Rh(CH$_2$CHCH$_2$)(CO)$_2$* + O* → Rh(CO)$_2$* + CH$_2$CHCH$_2$O* step on the (111) surface of Rh by harmonic transition-state theory on RPBE//rev-vdW-DF2 (remark: a ligand is bound by another atom than usual; the saddle is only one stage's, and another may be higher; DFT didn't follow the whole path) -> log10 k$_b$ (s⁻¹ per site, unit coverages) at 300 °C 6.7
reaction Al(EtCp)(CH3)* → Al(CH3)* + (EtCp)* on Al/Ru-terminated RuAl(110) by harmonic transition-state theory on RPBE//rev-vdW-DF2 -> log10 k$_b$ (s⁻¹ per site, unit coverages) at 300 °C 6.7
SiH$_2$I$_2$* → SiH$_2$I* + I* elementary reaction on Si-terminated TaSi$_2$ ((10-12) facet) with an I precoverage of 6.5 per nm², 1.53 nm² cell by harmonic transition-state theory on rev-vdW-DF2 (remark: this method missed its lab check on clean surfaces' barriers; the surface itself rearranges; the layer rearranges into a higher form than its reference, and a lower one may exist; the barrier may be far too high, as the path may not begin at the reactant's lowest pose; the search may have missed a lower arrangement of the layer) -> log10 k$_b$ (s⁻¹ per site, unit coverages) at 300 °C 4.6
H elimination from adsorbed cyclo[CH(SiH$_2$)CHCHCHCH] to cyclo[CH(SiH)CHCHCHCH]* and H* on the C54-TiSi$_2$(131) surface terminated by both Si and Ti (axes a < b < c) by harmonic transition-state theory on optB88-vdW//rev-vdW-DF2 (remark: the same calculation in rev-vdW-DF2 missed its lab check on barriers) -> log10 k$_b$ (s⁻¹ per site, unit coverages) at 300 °C 6.3
reaction NiCp(NO)* → Ni(NO)* + (Cp)* on Al-terminated Ni2Al3(10-11) by harmonic transition-state theory on optB88-vdW//rev-vdW-DF2 (remark: the same calculation in rev-vdW-DF2 missed its lab check on barriers; a ligand is bound by another atom than usual; it probably has a faster way to split; no saddle, and the path may rise further) -> log10 k$_b$ (s⁻¹ per site, unit coverages) at 300 °C 5.2
reaction Si2H6* → 2 SiH3* on Si-terminated tetragonal WSi2(112) precovered with 4.8 CH3 per nm², 1.24 nm² cell by harmonic transition-state theory on RPBE//rev-vdW-DF2 (remark: the barrier may be too high, as the path starts above the reactants' lowest state; the layer rearranges into a higher form than its reference, and a lower one may exist) -> log10 k$_b$ (s⁻¹ per site, unit coverages) at 300 °C 0.8, log10 of the reactive sticking coefficient at 300 °C, neglecting site blocking by the layer -29.2
CH$_2$CHCH$_2$(ads) → CH$_2$CHCH(ads) + H(ads) on Al/Cu-terminated θ-CuAl$_2$(101) by harmonic transition-state theory on r2SCAN+rVV10//rev-vdW-DF2 (remark: the same calculation in rev-vdW-DF2 missed its lab check on barriers) -> log10 k$_b$ (s⁻¹ per site, unit coverages) at 300 °C 4.6
the reaction CH3C(CH2)(CH3)N* → CH3C(CH2)CH3* + N* on Si-terminated Mo3Si(110) precovered with 14.8 Si per nm², 1.35 nm² cell by harmonic transition-state theory on RPBE//rev-vdW-DF2 (remark: the surface itself rearranges; the layer rearranges into a higher form than its reference, and a lower one may exist; an adsorbed state may be short-lived; the layer rearranges into a lower form than its reference; the layer has a lower arrangement that the search missed; the barrier may be too low, as DFT didn't follow the whole path) -> log10 k$_b$ (s⁻¹ per site, unit coverages) at 300 °C 6.2
reaction Ru(PhEt)(chd)* + O* → Ru(cyclo[CH2CHCHCHCHCH])(PhEt)* + OH* on Ru(10-11), PhEt: ethylbenzene, chd: 1,3-cyclohexadiene by harmonic transition-state theory on optB88-vdW//rev-vdW-DF2 (remark: the same calculation in rev-vdW-DF2 missed its lab check on barriers; an adsorbate's ring lies on the surface, and has nearly left its metal; a lower path, on which other bonds change too, may exist) -> log10 k$_b$ (s⁻¹ per site, unit coverages) at 300 °C -28.1
reaction Si3H8* → SiH3SiH2SiH2* + H* on Si-terminated MnP-type RhSi(011) (axes b < a < c) precovered with 4.4 CH2CHCH2 per nm², 1.58 nm² cell by harmonic transition-state theory on optB88-vdW//rev-vdW-DF2 (remark: the same calculation in rev-vdW-DF2 missed its lab check on clean surfaces' barriers; a bond is so stretched that an adsorbate may be little more than its pieces; the layer rearranges into a higher form than its reference, and a lower one may exist) -> log10 k$_b$ (s⁻¹ per site, unit coverages) at 300 °C -8.1
cleavage of Si$_3$H$_8$* into SiH$_3$SiH$_2$SiH$_2$* + H* on a δ-Ni$_2$Si(100) slab (cell axes b < a < c) terminated by Ni and pre-covered by 5.7 Cl per nm², 1.05 nm² cell by harmonic transition-state theory on RPBE//rev-vdW-DF2 (remark: an adsorbate has partly split) -> log10 k$_b$ (s⁻¹ per site, unit coverages) at 300 °C 4.0
SiHCl$_3$* → SiHCl$_2$* + Cl* on Co/Si-terminated CoSi(100) with 3.2 Me-amd per nm², 1.56 nm² cell, Me-amd: N,N'-dimethylacetamidinate by harmonic transition-state theory on optB88-vdW//rev-vdW-DF2 (remark: the same calculation in rev-vdW-DF2 missed its lab check on clean surfaces' barriers; the layer rearranges into a lower form than its reference; the layer has a lower arrangement that the search missed; the barrier may be too low, as DFT didn't follow the whole path) -> log10 k$_b$ (s⁻¹ per site, unit coverages) at 300 °C 5.4
loss of one H atom from adsorbed HCOOH to the Mo(321) surface, leaving HCOO* and H*, at a chlorine precoverage of 7.2 atoms per nm², 1.11 nm² cell by harmonic transition-state theory on r2SCAN+rVV10//rev-vdW-DF2 (remark: the same calculation in rev-vdW-DF2 missed its lab check on clean surfaces' barriers) -> log10 k$_b$ (s⁻¹ per site, unit coverages) at 300 °C 2.8
Ir(cyclo[CH$_2$CHCHCHCHCH])(EtCp)(a) → Ir(EtCp)(a) + cyclo[CH$_2$CHCHCHCHCH](a) on the Ir(100) facet by harmonic transition-state theory on RPBE//rev-vdW-DF2 -> log10 k$_b$ (s⁻¹ per site, unit coverages) at 300 °C -11.2
reaction Hf(MeCp)2(NH)* + H* → Hf(MeCp)(NH)* + MeCpH* on Hf/N-terminated HfN(100), MeCpH: 1-methylcyclopentadiene by harmonic transition-state theory on RPBE//rev-vdW-DF2 (remark: the barrier may be far too high, as the path may not begin at the reactant's lowest pose; only an estimate, as no saddle converged) -> log10 k$_b$ (s⁻¹ per site, unit coverages) at 300 °C 2.0
reaction SiH3CH3* → CH3* + SiH3* on Si-terminated PtSi(011) (axes b < a < c) precovered with 4.4 PF3 per nm², 1.58 nm² cell by harmonic transition-state theory on RPBE//rev-vdW-DF2 (remark: the layer rearranges into a lower form than its reference; an adsorbed state may be short-lived; counts from the reactant's rearranged layer; the search may have missed a lower arrangement of the layer) -> log10 k$_b$ (s⁻¹ per site, unit coverages) at 300 °C -7.2
splitting of surface-bound SiIN(CH$_3$)$_2$ into surface-bound SiN(CH$_3$)$_2$ and one iodine adatom on the molybdenum/silicon-terminated (110) face of tetragonal MoSi$_2$ by harmonic transition-state theory on optB88-vdW//rev-vdW-DF2 (remark: the same calculation in rev-vdW-DF2 missed its lab check on barriers; the saddle has no imaginary mode on a rigid slab) -> log10 k$_b$ (s⁻¹ per site, unit coverages) at 300 °C 12.3
dissociation of adsorbed SiBrI to adsorbed SiBr and I on Sc/Si-terminated ScSi(010) (unit cell with c < a < b) by harmonic transition-state theory on rev-vdW-DF2 (remark: this method missed its lab check on barriers; an adsorbate has partly split; no saddle was found on the path; further bonds break past the saddle) -> log10 k$_b$ (s⁻¹ per site, unit coverages) at 300 °C -2.4
Rh(C$_2$H$_4$)$_2$* → Rh(C$_2$H$_4$)* + C$_2$H$_4$* step on a mixed Al/Rh-terminated RhAl(110) slab carrying 5.9 co-adsorbed AlCl per nm², 1.01 nm² cell by harmonic transition-state theory on optB88-vdW//rev-vdW-DF2 (remark: the same calculation in rev-vdW-DF2 missed its lab check on clean surfaces' barriers; an adsorbed state may be short-lived; the barrier may be too high, as the path starts above the reactants' lowest state; the layer rearranges into a higher form than its reference, and a lower one may exist; the barrier may be too low, as DFT didn't follow the whole path) -> log10 k$_b$ (s⁻¹ per site, unit coverages) at 300 °C -15.3
the reaction SiHCl3* → SiHCl2* + Cl* on Si-terminated IrSi(011) (axes b < a < c) precovered with 7.6 Si per nm², 1.57 nm² cell by harmonic transition-state theory on r2SCAN+rVV10//rev-vdW-DF2 (remark: the same calculation in rev-vdW-DF2 missed its lab check on clean surfaces' barriers; the surface itself rearranges; a pose with a barely broken bond is lower; an adsorbed state may be short-lived; the saddle is mainly another motion than the bond's breaking) -> log10 k$_b$ (s⁻¹ per site, unit coverages) at 300 °C -1.5
Ta(CH$_3$)$_2$(NH$_2$)Cl$_2$* → Ta(CH$_3$)(NH$_2$)Cl$_2$* + CH$_3$* on TaN(10-11) (ε phase, N-term.) by harmonic transition-state theory on rev-vdW-DF2 (remark: this method missed its lab check on barriers) -> log10 k$_b$ (s⁻¹ per site, unit coverages) at 300 °C 3.1
reaction Al(CH3CH(CH2)CH3)3* → Al(CH3CH(CH2)CH3)2* + CH3CH(CH2)CH3* on Al/Cu-terminated η2-CuAl(001) (axes b < c < a) by harmonic transition-state theory on rev-vdW-DF2 (remark: this method missed its lab check on barriers) -> log10 k$_b$ (s⁻¹ per site, unit coverages) at 300 °C 5.8, base-10 logarithm of the reactive sticking coefficient at 300 °C 0.0
the reaction Si2H6* → 2 SiH3* on Si-terminated NiSi2(111) precovered with 5.2 CH2CHCH2 per nm², 1.15 nm² cell by harmonic transition-state theory on RPBE//rev-vdW-DF2 (remark: the surface itself rearranges; the layer has a lower arrangement that the search missed; counts from the reactant's rearranged layer; the search may have missed a lower arrangement of the layer; no saddle, and the path may rise further) -> log10 k$_b$ (s⁻¹ per site, unit coverages) at 300 °C 0.7
SiClF$_3$* ⟶ SiClF$_2$* + F* on the Si-terminated ZrSi$_2$(021) surface (c < a < b) by harmonic transition-state theory on RPBE//rev-vdW-DF2 (remark: the saddle is mainly another motion than the bond's breaking) -> log10 k$_b$ (s⁻¹ per site, unit coverages) at 300 °C 3.1, base-10 logarithm of the reactive sticking coefficient at 300 °C -10.7